Computed values

SOD-magnesium oxide by PBEsol → mass density 2.303 g/cc, mean distance to the closest neighbouring atom 1.975 Å, lattice parameter along the a axis 5.587 Å, minimum Mg–neighbor distance d_min 1.975 Å [experimental value: MgO (periclase, Fm-3m): density 3.6 g/cm³ (specific gravity)]
Sn2HfRuO6 (space group C2/m) by PBE → mass density 7.692 g/cc, mean distance to the closest neighbouring atom 2.100 Å, lattice parameter along the a axis 9.757 Å, length of lattice vector b 5.696 Å, unit-cell parameter c 5.856 Å, angle between the a and c axes of the conventional cell 125.6 degrees
ZnHgS2 (space group P4/mmm) by PBE → mass density 7.097 g/cc, mean distance to the closest neighbouring atom 2.656 Å, lattice parameter along the a axis 3.813 Å, unit-cell parameter c 5.312 Å, Zn-site bond length averaged over the 6 nearest neighbours 2.683 Å
beryllium oxide (BeO) (space group F-43m) by PBEsol → mass density 3.019 g/cc, mean distance to the closest neighbouring atom 1.647 Å, lattice parameter along the a axis 3.803 Å, minimum Be–neighbor distance d_min 1.647 Å [experimental value: BeO (P63mc): density 3.01 g/cm³ (theoretical density)]
VWN (space group Cm) by r²SCAN → mass density 12.07 g/cc, mean distance to the closest neighbouring atom 2.010 Å, lattice parameter along the a axis 5.011 Å, length of lattice vector b 8.706 Å, unit-cell parameter c 4.707 Å, angle between the a and c axes of the conventional cell 90.19 degrees
AgMnO2 (space group P63/mmc) by PBE (remark: not the ground state) → mass density 6.352 g/cc, mean distance to the closest neighbouring atom 2.055 Å, lattice parameter along the a axis 3.072 Å, unit-cell parameter c 24.92 Å, Mn-site bond length averaged over the 6 nearest neighbours 2.032 Å
MoRe3 (space group I4/mmm) by PBEsol → mass density 18.34 g/cc, mean distance to the closest neighbouring atom 2.757 Å, lattice parameter along the a axis 3.899 Å, unit-cell parameter c 7.797 Å, minimum Mo–neighbor distance d_min 2.757 Å
Hf3NbC4 (space group Pm-3m) by PBE → mass density 11.50 g/cc, mean distance to the closest neighbouring atom 2.303 Å, lattice parameter along the a axis 4.605 Å, Hf-site bond length averaged over the 6 nearest neighbours 2.303 Å
YIn3O6 (space group R3) by PBEsol → mass density 6.719 g/cc, mean distance to the closest neighbouring atom 2.137 Å, lattice parameter along the a axis 5.558 Å, unit-cell parameter c 14.67 Å, Y-site bond length averaged over the 6 nearest neighbours 2.271 Å
Pb2SnCd2Se5 (space group R3m) by PBEsol → mass density 7.556 g/cc, mean distance to the closest neighbouring atom 2.897 Å, lattice parameter along the a axis 4.167 Å, unit-cell parameter c 50.55 Å, Se-site bond length averaged over the 6 nearest neighbours 2.940 Å
Hg2TeS (space group P4/mmm) by PBEsol → mass density 9.690 g/cc, mean distance to the closest neighbouring atom 2.873 Å, lattice parameter along the a axis 4.090 Å, unit-cell parameter c 5.745 Å, Hg-site bond length averaged over the 6 nearest neighbours 2.886 Å
K2MgF4 (space group I4/mmm) by PBE → mass density 2.735 g/cc, mean distance to the closest neighbouring atom 2.205 Å, lattice parameter along the a axis 4.032 Å, unit-cell parameter c 13.33 Å, Mg-site bond length averaged over the 6 nearest neighbours 2.020 Å [experimental value: density 2.88 g/cm³ (pycnometry), a = 3.98, c = 13.179 Å (K2NiF4 type)]